Formula	Space group	System	Functional	Remark	Result
TaRu3	#194	-	r2SCAN	-	density of states within about 0.4 eV of the Fermi level 1.079 states/eV per atom
SnGe4Si9	R3m	neutral Si vacancy (site 3 of 9), 42-atom cell	r2SCAN	doubtful: a label or description may not fit the structure that was computed	density of states within about 0.4 eV of the Fermi level 0.140 states/eV per atom
Ti4AgC3	#194	-	PBEsol	-	density of states within about 0.4 eV of the Fermi level 0.461 states/eV per atom; shear modulus (Hill average) 92.76 GPa; Young's modulus (Hill average) 236.5 GPa; elastic constant C11 362.0 GPa; elastic constant C12 116.7 GPa; elastic constant C13 80.91 GPa
Co2Al2Si	#164	lead incorporated on the aluminum sublattice (PbAl), 1/12 substitution	PBEsol	-	density of states within about 0.4 eV of the Fermi level 0.573 states/eV per atom
Ge5Si2C	#8	-	r²SCAN+rVV10	-	density of states within about 0.4 eV of the Fermi level 0.054 states/eV per atom
BaRu4Sb12	#204	-	optPBE-vdW	-	density of states within about 0.4 eV of the Fermi level 0.629 states/eV per atom
Mg7Zn2Al2	#12	-	r²SCAN+rVV10	-	density of states within about 0.4 eV of the Fermi level 0.351 states/eV per atom
AuSnBi	P3m1	Li substituting for Sn, 1 in 9	rMS-RPBEl	doubtful	density of states within about 0.4 eV of the Fermi level 0.516 states/eV per atom
tetragonal Pt3Al	#127	rhodium incorporated on the aluminum sublattice (RhAl), 1/8 substitution	r2SCAN	-	density of states within about 0.4 eV of the Fermi level 0.779 states/eV per atom
Mg8LaAg4	#139	lead incorporated on the silver sublattice (PbAg), x_Pb = 25%	r²SCAN+rVV10	-	density of states within about 0.4 eV of the Fermi level 0.391 states/eV per atom
RuCo4Cu9	#187	silver incorporated on the copper sublattice (AgCu) (site 4 of 5), x_Ag = 11.1%	PBEsol	-	density of states within about 0.4 eV of the Fermi level 0.858 states/eV per atom; spin polarisation near the Fermi level -47.46 %; net spin moment of the cell 6.325 μB; largest spin moment on one atom 1.660 μB
Ir2CuO6	#136	sulfur incorporated on the oxygen sublattice (SO) (site 1 of 2), 1/24 substitution	LDA	-	density of states within about 0.4 eV of the Fermi level 0.658 states/eV per atom
Sr2Au2Sb	#127	-	HSEsol+SOC	-	density of states within about 0.4 eV of the Fermi level 0.348 states/eV per atom
NbSn2S6	-	neutral S vacancy (next to 1 Nb and 2 Sn) in a sheet, 27-atom cell	r2SCAN	-	density of states within about 0.4 eV of the Fermi level 0.250 states/eV per atom
Nb3S4	#164	-	r²SCAN+D3(BJ)	-	density of states within about 0.4 eV of the Fermi level 0.297 states/eV per atom
Sr2CuO3	Immm	-	LDA	-	density of states within about 0.4 eV of the Fermi level 0.138 states/eV per atom
IrAl3	#62	-	LDA	-	density of states within about 0.4 eV of the Fermi level 0.262 states/eV per atom
Hf2CSi	#194	neutral vacancy on the hafnium sublattice (VHf), 32-atom supercell	PBEsol	-	density of states within about 0.4 eV of the Fermi level 0.304 states/eV per atom
WMnPd14	#123	-	HISS	doubtful: the cells may be in different spin or electronic states, so their differences needn't come from the stated change	density of states within about 0.4 eV of the Fermi level 0.498 states/eV per atom; spin polarisation near the Fermi level -23.14 %
Ni3InSnSe2	#166	neutral tin-on-nickel antisite (SnNi), 28-atom supercell	PBEsol	-	density of states within about 0.4 eV of the Fermi level 0.505 states/eV per atom
CrPd9Au2	P4/mmm	Zn substituting for Au, 1 in 4	r2SCAN	not the ground state	density of states within about 0.4 eV of the Fermi level 1.071 states/eV per atom; largest spin moment on one atom 3.364 μB
ZrAl17B36	#166	-	HSE06	-	density of states within about 0.4 eV of the Fermi level 0.091 states/eV per atom
manganese aluminum	#221	beryllium incorporated on the manganese sublattice (BeMn), x_Be = 25%	HSE06	-	density of states within about 0.4 eV of the Fermi level 0.230 states/eV per atom; spin polarisation near the Fermi level -37.10 %; net spin moment of the cell 10.02 μB; largest spin moment on one atom 3.690 μB
Hf3GaN2	#194	neutral interstitial boron atom (B(i)), 48-atom supercell	r2SCAN	-	density of states within about 0.4 eV of the Fermi level 0.272 states/eV per atom
ZrNbCu2Si4	#99	neutral copper-on-silicon antisite (CuSi) (next to 4 Cu and 4 Zr), 32-atom supercell	HSE06	-	density of states within about 0.4 eV of the Fermi level 0.252 states/eV per atom
Mg12RhIn3	#123	aluminum incorporated on the indium sublattice (AlIn) (site 2 of 2), x_Al = 16.7%	HSE06	-	density of states within about 0.4 eV of the Fermi level 0.378 states/eV per atom
WVS3Se	#44	arsenic incorporated on the sulfur sublattice (As(S)) (site 2 of 3), 1/12 substitution	r2SCAN	-	density of states within about 0.4 eV of the Fermi level 0.237 states/eV per atom; spin polarisation near the Fermi level 16.07 %; net spin moment of the cell 4.35 μB; largest spin moment on one atom 1.091 μB
CaHf3N4	#194	neutral interstitial hafnium (Hf(i)), 48-atom supercell	r²SCAN+SOC	-	density of states within about 0.4 eV of the Fermi level 0.240 states/eV per atom
Fe4CoGa	#8	-	HSE06	-	density of states within about 0.4 eV of the Fermi level 0.287 states/eV per atom; spin polarisation near the Fermi level -17.00 %; largest spin moment on one atom 3.125 μB
nickel	-	magnesium at a substitutional site (MgNi), 1/27 substitution	BEEF-vdW	-	density of states within about 0.4 eV of the Fermi level 1.486 states/eV per atom; spin polarisation near the Fermi level -67.99 %; net spin moment of the cell 15.3 μB; largest spin moment on one atom 0.653 μB
ordered MoVS1.5Se2.5	#156	-	LDA	-	density of states within about 0.4 eV of the Fermi level 0.401 states/eV per atom; spin polarisation near the Fermi level -6.88 %; largest spin moment on one atom 0.690 μB
Ta5W2CN6	#156	niobium incorporated on the tantalum sublattice (NbTa) (site 3 of 5), x_Nb = 6.67%	PBEsol	-	density of states within about 0.4 eV of the Fermi level 0.308 states/eV per atom